Calculated properties

Compound, System, Method, Remark, Quadrupole coupling eQVzz/h of ¹²¹Sb [MHz], Net spin on the atom (in its Voronoi cell) [electrons]
diamond cubic Si, "tellurium–antimony complex (Te_Si–Sb_Si), charge 0, spin 1/2, about C3v symmetry, nucleus: Sb with 3 Si at 2.54 Å and 1 Te at 3.25 Å, part of the defect, 4.05 Å from the atom with the most spin", r2SCAN on HSE06 geometries, the cell is far too small for this state, 201, 0.009